Sm2FeIr3 (R-3m) | DFT (r2SCAN) | modulus of rigidity (G): 68 GPa | elastic modulus: 180 GPa
tetragonal Cu2BeGeTe4 (I-4, no. 82) | hybrid DFT (HSE06) | calculated Eg: 0.68 eV
triclinic Cu7V6O19 (P-1, no. 2) | r²SCAN+U | heat of formation: -1.75 eV atom⁻¹
hexagonal Bi2Ge2Te5 (P-3m1) | hybrid DFT (HSE06) (remark: without spin-orbit coupling) | calculated Eg: 0.91 eV